Simulation summary

compound & case & method & Rh-C distance in the transition state (breaking bond) [Å] & magnitude of the transition state's imaginary frequency (rigid slab) [cm-1] & net Bader charge on the adsorbate in the transition state [e] & zero-point correction to the forward barrier [eV] \\
\hline
reaction Rh(acac)(CO)2* → Rh(acac)(CO)* + CO* on Rh(211) & acac: acetylacetonate & rev-vdW-DF2 & 2.44 & 182 & -0.65 & -0.02 \\